Simulation summary

We ran PBEsol on a thin (112̄0)-oriented layer of Ba₂AgSi (ca. 9 Å thick, in the ordered crystal's own setting, outermost Ag sites occupied by Zn) and found that its mean nearest-neighbour (NN) spacing is 2.862 Å, its vertical distance between the top and bottom atoms is 6.847 Å and its distance from a substituted site to the nearest host atom in the film is 2.382 Å.
We ran PBEsol on the (1 1 0) HfMnIr₂ surface [Fm3̄m, cubic] (4.4 Å thick film) and found that its work function φ is 4.2 eV.
We ran PET-MAD-S 1.6 (machine-learned potential) on ZrGeSSe₃ [P1, triclinic] (remark: doubtful: it includes the strain energy of another functional's geometry) and found that its E_f is -0.9 eV atom⁻¹.
We ran r²SCAN on BeLa₃AlS₇ [P6₃, hexagonal] and found that its theoretical largest eigenvalue gap in the neighborhood of the Fermi level is 2.527 eV and its theoretical ε(lowest unoccupied) − ε(highest occupied) is 2.527 eV.
We ran HISS on the (1 0 0) FePd₆Zn₅ surface [C2/m, monoclinic] (13.0 Å thick film) and found that its net spin moment is 0.3 μB/atom.
When the (11-20) surface of Ta2V2CN3 [P3m1] (7.8 Å film) is calculated with HSE12 (remark: doubtful: it includes the strain energy of another functional's geometry), the specific surface energy is 1.3 J m-2.
We ran HSE06 on the (1 1 0) Rh₅CuAl₄ surface [P4/mmm, tetragonal] (8.4 Å thick film) and found that its N(E) within ~0.2 eV of E_F is 0.287 states/eV per atom.
We ran PET-MAD-S 1.6 (machine-learned potential) on the point defect Si_Pt× (3-fold site) in Sr₂Pt₄Si₃ [C2, monoclinic] (36-atom simulation cell, with respect to the elemental phases) and found that its E_f is 1.7 eV.
When the point defect v_Mn× in ZrVMn₄ [F4̄3m, cubic] (24-atom simulation cell, with respect to the elemental phases) is calculated with MACE-MPA-0 (machine-learned potential), the E_f is 2.0 eV.
We ran r²SCAN+SOC on Mg₃Au₄Zn [P4/mmm, tetragonal] (remark: doubtful: it includes the strain energy of another functional's geometry) and found that its E_f is -0.5 eV atom⁻¹.
We ran r²SCAN on the point defect V_Ir× in IrRh [Pmmn, orthorhombic] (32 atoms/cell) and found that its N(E) within ~0.4 eV of E_F is 1.092 states/eV per atom.
When the (1 0 0) Fe₆Ga₂Al surface [C2/m, monoclinic] (7.9 Å thick film) is calculated with r²SCAN (remark: doubtful: the cells may differ in a second way, such as a distortion that only some of them made, so their differences needn't come from the stated change), the specific surface energy is 1.9 J m-2.
When the (1 0 0) YRh₂B₂C surface [I4/mmm, tetragonal] (7.5 Å thick film) is calculated with r²SCAN+SOC, the work function φ is 4.3 eV.
When the (1 1 0) TaMoNiAl surface [F4̄3m, cubic] (8.7 Å thick film) is calculated with MACE-MPA-0 (machine-learned potential), the specific surface energy is 1.9 J m-2.
We ran LDA on the point defect N_C (site 2 of 2) in Si₄C₃Ge [Pmm2, orthorhombic] (with 16.7% nitrogen) and found that its N(E) within ~0.4 eV of E_F is 0.148 states/eV per atom.
We ran r²SCAN on the point defect V_Mo× (next to 5 Se and 1 Te) in a sheet of ZrMo₂Se₄Te₂ (27 atoms/cell) and found that its N(E) within ~0.4 eV of E_F is 0.507 states/eV per atom.
We ran vdW-DF-C09 on the point defect V_Ni× (site 1 of 4) in Sc₃Ni₈Sn [Cm, monoclinic] (36 atoms/cell) and found that its N(E) within ~0.4 eV of E_F is 0.878 states/eV per atom.
When the point defect P_Se in KCuSe [P6₃/mmc, hexagonal] (on 1 of 8 sublattice sites) is calculated with AM05, the theoretical ε(lowest unoccupied) − ε(highest occupied) is 0.000 eV.
When a sheet of NiPSe3 [C2/m] (1 layer) is calculated with r²SCAN+rVV10 (remark: not the ground state), the IP is 5.2 eV.
When Cs₃NaTe₄ [Immm, orthorhombic] is calculated with HSE06, the theoretical minimum direct energy gap is 1.463 eV.
We ran PBEsol on the (100) surface of TiW3N4 [Imm2] (7.1 Å film) and found that its work function φ is 4.5 eV.
When MgCd2ZnO4 [Cmmm] is calculated with PBEsol (remark: doubtful: the cell and its end members may not have kept one structure), the mixing energy relative to Cd₃ZnO₄ and Mg₃ZnO₄ in the Cmmm structure is 88.68 meV/atom.
When the point defect V_Ba× (site 1 of 3) in Ba₃MgTaNbO₉ [P3m1, trigonal] (30 atoms/cell) is calculated with r²SCAN, the average nearest-neighbor outward relaxation at the defect site is 0.030 Å and the greatest distance moved by any host atom is 0.173 Å.
When VPd2Au2 [I4/mmm] is calculated with PBEsol, the C33 is 251.0 GPa, the C44 is 59.54 GPa, the Poisson's ratio ν_H in the Hill approximation is 0.369, the aggregate compressional wave velocity V_P is 4.313 km/s, the isotropic aggregate V_S is 1.967 km/s and the Debye temperature Θ_D from the average sound velocity is 266.6 K.
When the point defect In_Si (site 4 of 4) in Sn₂GeSi₂ [Imm2, orthorhombic] (with 25% indium) is calculated with SCAN, the N(E) within ~0.4 eV of E_F is 0.173 states/eV per atom.
When AsPN₂F₄ [Cm, monoclinic] is calculated with rVV10, the arithmetic mean of the Voigt and Reuss shear moduli is 7.25 GPa, the polycrystalline Young's modulus (Hill) is 19.10 GPa, the largest normal-mode wavenumber at the simulation cell's Brillouin-zone center is 1130 cm^-1, the mixing energy relative to PNF₂ and AsNF₂ in the Cmc21 structure is 10.97 meV/atom and the Poisson's ratio ν_H in the Hill approximation is 0.317.
We ran PBEsol+D3(BJ) on Sr₂MgS₃ [P3̄m1, trigonal] (remark: doubtful: it includes the strain energy of another functional's geometry) and found that its E_f is -2.1 eV atom⁻¹.
When the point defect Pb_Ge in dinickel germanide (Ni₂Ge) [P6₃/mmc, hexagonal] (on 1 of 12 sublattice sites) is calculated with r²SCAN, the cell parameter a is 4.012 Å, the cell parameter along the c axis is 5.069 Å, the doped-site bond distance d_avg, averaged over the 11 nearest neighbours is 2.629 Å and the volume change per atom is 2.369 %.
When a neutral Pt vacancy (8-fold site) in MgTi2Pt2CuZn2 [P-4m2] (32-atom cell) is calculated with r²SCAN, the average nearest-neighbor outward relaxation at the defect site is -0.106 Å and the greatest distance moved by any host atom is 0.120 Å.
We ran TPSS on the point defect I_Te in TaSiTe [P4/nmm, tetragonal] (on 1 of 8 sublattice sites) (remark: doubtful: it includes the strain energy of another functional's geometry) and found that its substitution energy E_sub is 0.7 eV.
We ran SevenNet-l3i5 (machine-learned potential) on Cu substituting for Ta in TaAs [I41md] (1 in 18) and found that its substitution energy E_sub is 1.9 eV.
When BaSr3In2Ga2O10 [P1] is calculated with PBEsol, the electron band mass is 0.28 m_0.